First-principles data

According to HSE, Mn_i in t-ZrO2 (remark: this charge state isn't settled) has a shortest Mn–O separation, defect charge 0 of 2.14 angstrom and a shortest Mn–O separation, defect charge -1 of 2.14 angstrom. According to DD-RSH-CAM, Mn_Hf in orthorhombic HfO2 (Pca2_1, orthorhombic) (remark: this charge state isn't settled) has a shortest Mn–O separation, defect charge -1 of 1.92 angstrom, a Mn displacement from the ideal lattice site, charge state -1 of 0.23 angstrom, a shortest Mn–O separation, defect charge -2 of 2.08 angstrom, a Mn displacement from the ideal lattice site, charge state -2 of 0.11 angstrom, a shortest Mn–O separation, defect charge -3 of 2.11 angstrom and a Mn displacement from the ideal lattice site, charge state -3 of 0.15 angstrom. According to r²SCAN, Mn_In in rhombohedral ZnInGaO4 (R3m, rhombohedral) (remark: this charge state isn't settled) has a shortest Mn–O separation, defect charge +1 of 1.95 angstrom, a Mn displacement from the ideal lattice site, charge state +1 of 0.01 angstrom, a shortest Mn–O separation, defect charge 0 of 1.99 angstrom, a Mn displacement from the ideal lattice site, charge state 0 of 0.02 angstrom, a shortest Mn–O separation, defect charge -1 of 2.19 angstrom and a Mn displacement from the ideal lattice site, charge state -1 of 0.03 angstrom.